Computed values

Formula & Symmetry & Functional & Remark & Result \\
\hline
rhombohedral InNi$_{16}$La$_2$ & R3m & r2SCAN & - & electrons per atom (filled shells, In 5s) 1.3; band centre from the Fermi level (filled shells, In 5s) -7.14 eV; electrons per atom (filled shells, In 5p) 2.5; band centre from the Fermi level (filled shells, In 5p) -4.39 eV \\
rhombohedral Pa$_3$LiK$_4$Se$_8$ & R-3m & r2SCAN+rVV10 & - & band centre from the Fermi level (filled shells, Se 4p) -3.43 eV \\
monoclinic PbNaCsS$_2$ & C2/m & r2SCAN+rVV10 shifted to the HSE06 gap & - & refractive index at 589 nm (at 36° from a) 2.23; refractive index at 589 nm (at 40° from c) 2.40; refractive index at 589 nm (along b) 2.45 \\
monoclinic Ga$_3$Au$_2$Sr & C2/m & r2SCAN & - & energy of formation -0.5 eV/atom \\
CsK2ScF6 & P21/c & r2SCAN & - & theoretical band gap 7.1 eV \\
LuPu2O4 & Fd-3m & r2SCAN+U & - & reflectance (450 nm) 13 %; reflectance (550 nm) 18 %; reflectance (633 nm) 18 %; reflectance (650 nm) 20 % \\
Y2Zr3Ir2 & C2/m & r2SCAN & - & states at Fermi level with spin-orbit coupling 0.95 per eV per atom; cohesive energy with spin-orbit coupling 6.01 eV/atom \\
hexagonal TaZrB$_4$ & P6/mmm & r2SCAN & - & interband ε2 (3 eV) 12; interband ε2 (5 eV) 8.7 \\
MgCrP2O7 & P-1 & r2SCAN+U & - & electron density of states mass 6.3 m_e; effective density of conduction states at 300 K 4e+20 per cm³; distance to the next conduction band of its spin 0.42 eV; hole mass 33 m_e; hole density of states mass 18 m_e; effective density of valence states at 300 K 1.9e+21 per cm³ \\
monoclinic Co$_3$YP$_2$ & C2/m & r2SCAN & - & mean Bader charge (Y) 1.72 e; mean Bader charge (Co) -0.02 e; mean Bader charge (P) -0.83 e \\
orthorhombic Sn$_4$Pd$_4$La$_3$ & Immm & r2SCAN & - & nearest neighbours (Pd–Sn) 2.74 Å; nearest neighbours (La–Pd) 3.17 Å \\
orthorhombic Nb$_5$Sb & Cmmm & r2SCAN & - & interband ε2 (0.5 eV) 77; interband ε2 (0.75 eV) 57; interband ε2 (1 eV) 47; interband ε2 (1.25 eV) 46; interband ε2 (1.5 eV) 39; interband ε2 (2 eV) 26 \\
cubic FeHfSb & F-43m & r2SCAN & - & unscreened plasma energy of free electrons 3.11 eV; lowest plasmon 17.96 eV; sunlight absorbed by an opaque piece 59 %; daylight through a 10 nm film 31 %; mean interband ε2 from 800 to 2500 nm 6.4 \\
cubic RhMnSb & F-43m & r2SCAN & - & mean Bader charge (Mn) 0.86 e; mean Bader charge (Rh) -1.00 e; mean Bader charge (Sb) 0.14 e \\
PbLa2F8 & C2/m & r2SCAN & - & energy of formation -4.0 eV/atom \\
Ni3Al9Si & P63/mmc & r2SCAN & - & field gradient Vzz (Si) -2.53 ×10²¹ V/m²; field gradient's asymmetry (Si) 0.00 \\
monoclinic SnAu$_4$Mg$_2$ & C2/m & r2SCAN & - & states at the Fermi level 0.26 per eV per atom \\
monoclinic Ga$_2$RhLa$_8$ & C2/m & r2SCAN & - & width of hyperbolic range 0.00 eV; mean interband ε2 from 800 to 2500 nm 49 \\
LiTl2NbS4 & Fddd & r2SCAN+rVV10 & - & quadrupole coupling size (S) 4.00 MHz; highest NQR line (S) 2.20 MHz \\
Sr3Au2In4 & C2/m & r2SCAN & metallic, and in good metals electrons carry most of the heat & bulk over shear modulus 1.86; longitudinal sound speed 3.27 km/s; transverse sound speed 1.83 km/s; mean sound speed 2.04 km/s; Debye temperature 199 K; minimum lattice thermal conductivity 0.42 W/(m K) \\
Sr2Ag2NiO2Se2 & I4/mmm & r2SCAN & - & mean spins with what they induce (Ni) 1.8 μB \\
monoclinic Ni$_4$VP$_{16}$ & C2/c & r2SCAN & - & plasma frequency 1.68 eV; rms Fermi velocity 2.32 ×10⁵ m/s; resistivity times mean free path 44.2 ×10⁻¹⁶ Ω m²; lowest plasma frequency 1.20 eV; highest plasma frequency 2.01 eV; resistivity times mean free path along best axis 33.6 ×10⁻¹⁶ Ω m² \\
rhombohedral Cs$_2$SrSe$_2$O$_6$ & R-3m & r2SCAN & - & mean Bader charge (Cs) 0.88 e; mean Bader charge (Sr) 1.66 e; mean Bader charge (Se) 1.94 e; mean Bader charge (O) -1.22 e \\
cubic NpAlBa$_2$S$_6$ & Fm-3m & r2SCAN & - & states at the Fermi level per eV per atom of its element (Ba 5d) 0.011; states at the Fermi level per eV per atom of its element (Al 3p) 0.045; states at the Fermi level per eV per atom of its element (Np 6d) 0.032; states at the Fermi level per eV per atom of its element (Np 5f) 1.13; states at the Fermi level per eV per atom of its element (S 3p) 0.067 \\